Calculated properties

Calculations on WPt₂Se₃Te₃ (Cm, monoclinic) (at p = 4 GPa) with rev-vdW-DF2 yield a V/N of 23 Å^3/atom.
Calculations on RbKMg₂BiSb (Pmm2, orthorhombic) with SevenNet-0 (machine-learned potential) yield a V/N of 36 Å^3/atom.
Calculations on RbKNaP (P63mc) with rSCAN yield a V/N of 32 Å^3/atom.
Calculations on MoCr₃Al₂C₂ (P3m1, trigonal) with MS-PBEl yield a V/N of 12 Å^3/atom.
With r²SCAN, we obtain for Ga₂Al₂PSb₃ (P1, triclinic) (P1 ordered phase, 50% dissimilar pairs) a V/N of 27 Å^3/atom.
Calculations on BaPtCdGa₂ (I4̄m2, tetragonal) with GGA-PBEsol yield a V/N of 22 Å^3/atom.
With LDA, we obtain for B₂SbAs (P4̄m2, tetragonal) a V/N of 15 Å^3/atom.
With GGA-PBEsol, we obtain for Ag₂HfSO₆ (Fm3̄m, cubic) (at p = 7.5 GPa) a V/N of 10 Å^3/atom.
Calculations on Na₃AuTe₂ (I4₁32, cubic) (uniaxially strained by +1.2% along [111]) with r²SCAN yield a V/N of 30 Å^3/atom.
With r²SCAN, we obtain for Ba₂Au₃Pb₄As (P4̄m2, tetragonal) a V/N of 29 Å^3/atom.
Calculations on Sn3InO (Cmcm) with GGA-PBEsol yield a V/N of 22 Å^3/atom.
Calculations on IrSnTe (P2₁/c, monoclinic) with SevenNet-l3i5 (machine-learned potential) yield a V/N of 24 Å^3/atom.